Simulation summary

formula & symmetry & functional & remark & result \\
\hline
TiCu$_{4}$SiSe$_{2}$Te$_{4}$ & Cm, no. 8 & MACE-MPA-0 (machine-learned potential) & - & shear modulus (Hill average) 11.96 GPa; Young's modulus (Hill average) 32.60 GPa; highest zone-centre vibration of the computed cell 309.4 cm⁻¹; Poisson's ratio (Hill average) 0.363; longitudinal speed of sound in a polycrystal 3.148 km/s; transverse speed of sound in a polycrystal 1.458 km/s \\
CuMgP & P4/nmm, no. 129 & WC & - & shear modulus (Hill average) 47.05 GPa; Young's modulus (Hill average) 121.8 GPa; elastic constant C11 183.4 GPa; elastic constant C12 28.22 GPa; elastic constant C13 75.37 GPa \\
B2 Mo$_{0.5}$W$_{0.5}$ & Pm$\bar{3}$m, no. 221 & EAM (force field) & - & shear modulus (Hill average) 137.4 GPa; Young's modulus (Hill average) 356.9 GPa; energy of mixing from Mo and W in the Im-3m structure 12.64 meV/atom; Poisson's ratio (Hill average) 0.299; longitudinal speed of sound in a polycrystal 5.723 km/s; transverse speed of sound in a polycrystal 3.067 km/s \\
Cu$_{4}$AgCo & P4mm, no. 99 & EAM (force field) & - & shear modulus (Hill average) 35.14 GPa; Young's modulus (Hill average) 95.80 GPa; elastic constant C11 162.8 GPa; elastic constant C12 65.09 GPa; elastic constant C13 112.1 GPa; elastic constant C33 170.6 GPa \\
YS2 & P-1 & DFT (r2SCAN) & - & shear modulus (Hill average) 32.94 GPa; Young's modulus (Hill average) 86.34 GPa; Poisson's ratio (Hill average) 0.311; longitudinal speed of sound in a polycrystal 5.704 km/s; transverse speed of sound in a polycrystal 2.989 km/s; elastic Debye temperature 350.1 K \\
LuRbPo$_{2}$ & R$\bar{3}$m, no. 166 & LC-ωPBE & - & shear modulus (Hill average) 18.09 GPa; Young's modulus (Hill average) 45.02 GPa; Poisson's ratio (Hill average) 0.244; longitudinal speed of sound in a polycrystal 2.689 km/s; transverse speed of sound in a polycrystal 1.565 km/s; elastic Debye temperature 153.6 K \\
NbFeSr$_{2}$O$_{6}$ & P2$_{1}$/c, no. 14 & DFT (PBEsol) & not the ground state & shear modulus (Hill average) 58.03 GPa; Young's modulus (Hill average) 154.2 GPa; largest spin moment on one atom 3.835 μB; Poisson's ratio (Hill average) 0.329; longitudinal speed of sound in a polycrystal 6.343 km/s; transverse speed of sound in a polycrystal 3.203 km/s \\
AlVO4 & Fd-3m & PET-OMAD-S (machine-learned potential) & - & shear modulus (Hill average) 35.38 GPa; Young's modulus (Hill average) 100.4 GPa; highest zone-centre vibration of the computed cell 966.8 cm⁻¹; Poisson's ratio (Hill average) 0.419 \\
Al3GaPAs2Sb & P1 & GFN1-xTB (tight binding) & - & shear modulus (Hill average) 27.75 GPa; Young's modulus (Hill average) 72.70 GPa; highest zone-centre vibration of the computed cell 395.2 cm⁻¹; energy of mixing from Ga4PAs2Sb and Al4PAs2Sb in the I-4 structure -26.13 meV/atom; Poisson's ratio (Hill average) 0.310; Vickers hardness (empirical estimate) 4.190 GPa \\
Fr2NaTlF6 & Fm-3m & DFT (PBEsol) & - & shear modulus (Hill average) 17.85 GPa; Young's modulus (Hill average) 45.80 GPa; elastic constant C11 56.90 GPa; elastic constant C12 24.39 GPa \\
Sn$_{2}$ZrSSe$_{5}$ & Cm, no. 8 & PET-OMAD-S+D3(BJ) (machine-learned potential) & - & shear modulus (Hill average) 23.86 GPa; Young's modulus (Hill average) 60.30 GPa; Poisson's ratio (Hill average) 0.264 \\
In$_{2}$AgSbTe$_{2}$ & Cmc2$_{1}$, no. 36 & DFT (PBEsol) & - & shear modulus (Hill average) 13.59 GPa; Young's modulus (Hill average) 36.52 GPa; Poisson's ratio (Hill average) 0.344; longitudinal speed of sound in a polycrystal 3.127 km/s; transverse speed of sound in a polycrystal 1.526 km/s; elastic Debye temperature 157.7 K \\